Simulation summary

With GGA-PBEsol, we obtain for the band of the antisymmetric N-H stretch of weakly hydrogen-bonded NH2 bonded to Si (3 modes per cell) at the reacting site before the step N-H* + Si(nPr)(OMe)3 → N-Si(nPr)(OMe)2* + MeOH on β-Si<sub>3</sub>N<sub>4</sub>(0001) functionalized with NH<sub>2</sub> at 6.0/nm² and NH at 6.0/nm² (slab model with a cell area of 1.5 nm²) a mean length of the stretching bonds of 1.023 Å.
With GGA-PBEsol, we obtain for the band of the symmetric N-C stretch of CH3 bonded to N (mixed with the torsion of OH bonded to Si; the lower in wavenumber of 2 such; one mode per cell) at the reacting site after the step O-SiMe3* + SiH(NMe2)3 → O-SiH(NMe2)2* + SiMe3(NMe2) (earlier: SiMe3(NMe2) binds at O-H and loses NMe2 as HNMe2) on hydroxylated α-cristobalite SiO<sub>2</sub>(101) (single silanols, 4.9 OH/nm²) (slab model with a cell area of 1.6 nm²) (remark: the product may have lower forms) a mean length of the stretching bonds of 1.466 Å.
Calculations on the band of the N-C stretch of CH3 bonded to N (mixed with the rock of CH3 bonded to N; N-C stretch of CH2 bonded to C and N; the 2nd highest in wavenumber of 3 such; one mode per cell) at the reacting site after the step Hf(NEtMe)4 → Hf(NEtMe)3* + NEtMe* on bare Ge(100), with buckled dimers (p(2×2)) (1.3 nm² cell) with r2SCAN+rVV10 (remark: the product may have lower forms) yield a mean length of the stretching bonds of 1.453 Å, a Cartesian force constant between the bond's two atoms (along the bond) of 19.5 eV/Å² and a share of the named motion in the band of 29 %.
With rev-vdW-DF2, we obtain for the band of the C-H stretch of CH bonded to two C and O (one mode per cell) at the reacting site before the step O-AlMe(OiPr)* + H2O → O-Al(OH)(OiPr)* + CH4 (earlier: AlMe2(OiPr) monomer binds at O-H and loses Me as CH4) on a-InGaZnO<sub>4</sub> surface at a coverage of 6.9 OH/nm² (slab model with a cell area of 1.2 nm²) (remark: one small patch, and a learned potential made the glass) a mean length of the stretching bonds of 1.107 Å.